DFT results

Crystal; Symmetry; System; Theory; Remark; Result
Fe16ZrHf3Sc4; Cmm2; -; r²SCAN; -; "shear modulus G 84 GPa; Young's modulus E 209 GPa"
titanium diarsenide (TiAs2); I4/mcm; -; r²SCAN; -; "crystallographic density D_x 6.41 g cm⁻³; energy relative to competing phases 53 meV atom⁻¹; E_coh 4.13 eV atom⁻¹; DOS at the Fermi level 0.17 per eV per atom"
CdNa2Te2; Ibam; -; r2SCAN+rVV10; -; ΔE_f -0.86 eV atom⁻¹
BiV3O9; C2221; -; r²SCAN; -; ΔE_f -2.27 eV atom⁻¹
GaInN2; P3m1; -; r²SCAN; -; "shear modulus G 73 GPa; Young's modulus E 191 GPa"
TlAg4Zn8Al3Te16; P-4m2; -; HSEsol; -; ΔE_f -0.48 eV atom⁻¹
α-tetraphosphorus heptasulfide; -; chlorine atom occupying a sulfur lattice site (ClS); the study of a defect in HSE06 (with r2SCAN+rVV10's lattice and size correction); -; "acceptor transition level of the defect above the valence band maximum (HSE06) 1.95 eV; HSE06 depth of the defect's deepest level from the nearer band edge 1.48 eV; impurity donor depth below the bottom of the conduction band with the HSE06 hybrid functional 1.48 eV"
La2Pd5Si2; P4/mmm; -; r²SCAN; -; "crystallographic density D_x 8.64 g cm⁻³; energy relative to competing phases 24 meV atom⁻¹; E_coh 5.10 eV atom⁻¹; DOS at the Fermi level 0.45 per eV per atom"
Y2I2Cl; C2/m; -; optB86b-vdW; -; ΔE_f -1.45 eV atom⁻¹
RbZnAlF6; Imma; -; HSE; -; computed electronic band gap 7.38 eV
barium hexafluoroiridate(IV) (BaIrF6); R-3; -; r²SCAN; -; ΔE_f -2.73 eV atom⁻¹
Ru2PrSi2; P4/nmm; (112) slab; r²SCAN; -; vacuum work function 4.08 eV
Nb2SnSeS4; P-1; -; r2SCAN+rVV10; -; "crystallographic density D_x 4.89 g cm⁻³; energy relative to competing phases 30 meV atom⁻¹; E_coh 5.03 eV atom⁻¹; DOS at the Fermi level 0.36 per eV per atom"
V2W2O11; P-1; -; r2SCAN+D4; -; energy relative to competing phases 19 meV atom⁻¹
Ta3Hf2C5; C2/m; -; r²SCAN; -; "crystallographic density D_x 13.76 g cm⁻³; energy relative to competing phases 3 meV atom⁻¹; E_coh 8.35 eV atom⁻¹; DOS at the Fermi level 0.27 per eV per atom"
Mg5Bi2Te2; P42/nmc; (001) surface; r2SCAN+rVV10; may be polar; specific surface energy 1.10 J m⁻²
Cr5S8; C2/m; -; r²SCAN; -; bulk modulus K 51 GPa
Ti2HfO6; C2/m; (110) slab; r2SCAN+rVV10; perhaps lowered by a distortion; specific surface energy 1.09 J m⁻²
TiP-type ZrAs; P63/mmc; face: (0 0 1), rich: As; r²SCAN; -; "E_surf of the energetically preferred (001) termination in the As-rich limit 0.91 J m⁻²; (001) work function (most stable termination, As-rich limit) 5.76 eV"
Mn2MgO3; P-3m1; -; r2SCAN+U; -; total magnetic moment per atom 0.00 μ_B/atom
Sn4Rh; I41/acd; (112) slab; r²SCAN; -; specific surface energy 0.67 J m⁻²
ZnBiO2F; P4mm; -; r2SCAN+rVV10; -; "shear modulus G 32 GPa; Young's modulus E 85 GPa"
Ga4BiLi7O12; Pmn21; -; r2SCAN+rVV10; -; bulk modulus K 91 GPa
NaCl-type magnesium selenide; -; (100) slab; LDA; -; ionization energy 5.41 eV